First-principles data

Crystal; Space group; System; Method; Mean isomer shift δ with respect to EuF3 [mm/s]
Eu2B5O9(OH)·H2O; P1; 151Eu Mössbauer spectrum; r²SCAN; -14.6